DFT results

According to DFT-r2SCAN, an O atom (bonded to 1 Ga and 3 Zn; 2.31 Å from the defect) at an O vacancy (charge +2; the missing O was bonded to 2 Ga and 1 Zn; nearest metals Ga at 2.1 Å, Zn at 2.1 Å, Ga at 2.5 Å, Zn at 2.8 Å and Ga at 3.1 Å) in non-crystalline Ga-Zn oxide of metal composition Ga:Zn = 2:1 (remark: such values missed their lab check; a learned potential made the glass; includes a lasting rearrangement of the glass) has a ¹⁷O quadrupolar coupling constant C_Q of 3.94 MHz and an EFG asymmetry parameter η of 0.33.

At the HSE06 on r2SCAN geometries level, an O atom (bonded to 2 In and 1 Ga; 3.48 Å from the defect) at an O vacancy with one H 3.4 Å away (charge -1; as H on metal; the missing O was bonded to 3 In and 1 Ga; the metals nearest to the vacant site are Ga at 1.5 Å, Zn at 1.9 Å, Ga at 2.2 Å, Zn at 3.2 Å and Ga at 3.3 Å) in non-crystalline InGaZnO<sub>4</sub> (remark: such values missed their lab check; a learned potential made the glass; metals trap two of the electrons, and in HSE06 such forms are almost never as stable as charge +1) shows a ¹⁷O quadrupolar coupling constant C_Q of 5.59 MHz.

According to LAK on r2SCAN geometries, an O atom (bonded to 3 In; 3.44 Å from the defect) at an O vacancy holding one H (charge +1; as H on metal; the missing O was bonded to 3 In; nearest metals In at 2.0 Å, In at 2.3 Å, In at 2.4 Å, In at 3.1 Å and In at 3.2 Å) in non-crystalline In-Zn oxide of metal composition In:Zn = 2:1 (remark: such values missed their lab check; a learned potential made the glass; the structure isn't a minimum in HSE06) has a ¹⁷O quadrupolar coupling constant C_Q of 5.28 MHz.

At the LAK on r2SCAN geometries level, an O atom (bonded to 2 In and 2 Zn at 1.98 to 2.15 Å) in amorphous 3:2:1 indium-gallium-zinc oxide (defect-free, melt-quenched sample 5) (remark: such values missed their lab check; a learned potential made the glass) shows a ¹⁷O quadrupolar coupling constant C_Q of -1.72 MHz.

At the DFT-r2SCAN level, an O atom (bonded to 3 Ga; 3.01 Å from the defect) at an O vacancy holding two H (charge +2; as one H on metal and a hydroxyl; the missing O was bonded to 1 In and 2 Ga; nearest metals Ga at 1.9 Å, In at 2.2 Å, Ga at 2.5 Å, Ga at 2.8 Å and Ga at 3.6 Å) in non-crystalline In-Ga oxide of metal composition In:Ga = 1:2 (remark: such values missed their lab check; a learned potential made the glass) shows a ¹⁷O quadrupolar coupling constant C_Q of 5.87 MHz and an EFG asymmetry parameter η of 0.19.

At the HSE06 on r2SCAN geometries level, an O atom (bonded to 2 Ga and 1 Zn; 3.38 Å from the defect) at interstitial H (charge -1; as a hydroxyl; nearest metals Zn at 2.2 Å, Zn at 2.4 Å, Ga at 2.5 Å, Ga at 3.0 Å and Ga at 3.0 Å) in amorphous Ga-Zn oxide (Ga:Zn = 1:1) (remark: such values missed their lab check; a learned potential made the glass; metals trap two of the electrons; includes a lasting rearrangement of the glass) shows a ¹⁷O quadrupolar coupling constant C_Q of 4.51 MHz.

At the LAK on r2SCAN geometries level, an O atom (bonded to 1 In and 2 Ga at 1.85 to 2.10 Å) in amorphous 1:4:1 indium-gallium-zinc oxide (defect-free, melt-quenched sample 5) (remark: such values missed their lab check; a learned potential made the glass) shows a ¹⁷O quadrupolar coupling constant C_Q of 5.48 MHz.

According to HSE06 on r2SCAN geometries, an O atom (bonded to 3 In and 1 Ga; 3.25 Å from the defect) at an O vacancy (charge 0; the missing O was bonded to 2 In and 1 Ga; nearest metals Ga at 1.5 Å, In at 1.9 Å, In at 2.4 Å, In at 3.2 Å and Ga at 3.3 Å) in non-crystalline In-Ga oxide of metal composition In:Ga = 2:1 (remark: such values missed their lab check; a learned potential made the glass; the sign means little, as η is near 1) has a ¹⁷O quadrupolar coupling constant C_Q of 2.88 MHz.